Simulation summary

reduced-density amorphous InGaZnO4 (ρ = 5.53 g cm⁻³), O atom (of a hydroxyl; neighbours Zn at 2.02 Å (which has 4 O), Zn at 2.06 Å (4 O), Zn at 2.10 Å (4 O); H at 0.972 Å; 0.97 Å from the defect) at interstitial H (charge -1; as a hydroxyl; nearest metals Zn at 2.4 Å, Zn at 2.5 Å, Zn at 2.6 Å, In at 3.3 Å and Ga at 3.4 Å) by r²SCAN (remark: such values missed their lab check; a learned potential made the glass; it may ionize in a larger cell; metals trap two of the electrons, and in HSE06 such forms are almost never as stable as charge +1; includes a lasting rearrangement of the glass) => ¹⁷O C_Q -6.21 MHz, η (EFG) 0.41
amorphous InGaZnO_x (In/Ga/Zn molar ratio 3/2/1), O atom (bonded to 3 In and 1 Zn at 1.89 to 2.44 Å), defect-free, melt-quenched sample 2 by r²SCAN (remark: such values missed their lab check; a learned potential made the glass) => ¹⁷O C_Q 3.88 MHz, η (EFG) 0.29
amorphous InGaZnO_x (In/Ga/Zn molar ratio 1/3/6), O atom (bonded to 3 Ga; 2.73 Å from the defect) at an O vacancy holding two H (charge 0; as two H on metals; the missing O was bonded to 1 Ga and 3 Zn; nearest metals Zn at 2.0 Å, Zn at 2.1 Å, Ga at 2.6 Å, Zn at 2.8 Å and Zn at 3.3 Å) by LAK on r2SCAN geometries (remark: such values missed their lab check; a learned potential made the glass) => ¹⁷O C_Q 4.67 MHz